Task: estimate the GFN1-xTB (tight binding) result for Al3P2As (I-4m2).
Answer: G_VRH 34.77 GPa, Young's modulus (Voigt–Reuss–Hill average) 89.35 GPa, single-crystal elastic constant C11 123.7 GPa, single-crystal elastic constant C12 30.69 GPa, single-crystal elastic constant C13 53.97 GPa and single-crystal elastic constant C33 98.59 GPa

Task: estimate the PET-OMat-S (machine-learned potential) result for Nb5Ta2Ti (I4/mmm).
Answer: G_VRH 19.25 GPa, Young's modulus (Voigt–Reuss–Hill average) 55.59 GPa, single-crystal elastic constant C11 209.3 GPa, single-crystal elastic constant C12 140.0 GPa, single-crystal elastic constant C13 141.6 GPa and single-crystal elastic constant C33 210.1 GPa

Task: estimate the DFT (PBEsol) result for Sr3BAsO3 (P63/mmc).
Answer: G_VRH 39.61 GPa, Young's modulus (Voigt–Reuss–Hill average) 97.01 GPa, single-crystal elastic constant C11 139.0 GPa, single-crystal elastic constant C12 37.02 GPa and single-crystal elastic constant C13 28.55 GPa

Task: estimate the MACE-MPA-0 (machine-learned potential) result for In6Au2CuPd3 (R-3).
Answer: G_VRH 11.43 GPa, Young's modulus (Voigt–Reuss–Hill average) 32.54 GPa, frequency of the highest optical mode at Γ in the computed cell 171.6 cm^-1, E_mix (ref. PdAuIn2 and PdCuIn2, both P-3m1) 7.137 meV atom⁻¹ and Poisson's ratio (Voigt–Reuss–Hill average) 0.424